formula  symmetry  method  photon energy at which the direct absorption coefficient reaches 1 μm⁻¹ [eV]  calculated absorption onset relative to the band gap [eV]  photon energy at which the direct absorption coefficient reaches 10 μm⁻¹ [eV]  linear absorption coefficient (direct transitions, 589 nm) [per μm]  ideal solar cell efficiency for a 0.5 μm thick absorber with direct absorption only [%]
RbTlAl2Br8  R-3  r2SCAN+rVV10 shifted to the HSE06 gap  5.21  0.17  5.53  0.00  0.0
MgVCl4  No. 10  r2SCAN+U+rVV10 shifted to the HSE06 gap  4.75  0.15  5.75  0.00  0.0